First-principles data

## Al4Ga3InSbAs7 [P1, no. 1]
PET-OMAD-S (machine-learned potential) results
E_form: -0.30 eV atom⁻¹

## CuPtLa2Mg4 [Amm2, no. 38]
PET-OMAD-S (machine-learned potential) results
E_form: -0.39 eV atom⁻¹

## SrBa3O8 [Immm, no. 71]
SevenNet-l3i5+D3(BJ) (machine-learned potential) results
E_form: -1.96 eV atom⁻¹

## Sn6Al2Zn8SrBa3 [Fmm2, no. 42]
r²SCAN results
E_form: -0.41 eV atom⁻¹

## IrLaMgGe2 [I-4m2, no. 119]
SevenNet-0 (machine-learned potential) results
E_form: -0.72 eV atom⁻¹

## Cs2TeO2F4 [C2/m, no. 12]
HSE results
E_form: -2.11 eV atom⁻¹

## Cs2AgAs [Cmcm]
HSE results
E_form: -0.42 eV atom⁻¹

## HfRb4Te4 [I-42m, no. 121]
r2SCAN+SOC results
remark: doubtful: it includes the strain energy of another functional's geometry
E_form: -1.23 eV atom⁻¹